Computed values

PBEsol predicts that Si: silicon with 1 As and 1 B added, and 1 Si removed, in charge state −1, structure 78688b has an E_rel (start = 0) of -0.60 eV. PBEsol gives HfO2: monoclinic HfO2 with 1 O and 1 H added, in charge state +1, structure 4c4e33 an E_rel (start = 0) of -0.14 eV. PBEsol gives GaN: GaN with 1 O and 3 H added, and 1 Ga and 1 N removed, in charge state +1, structure e50819 an E_rel (start = 0) of 0.10 eV.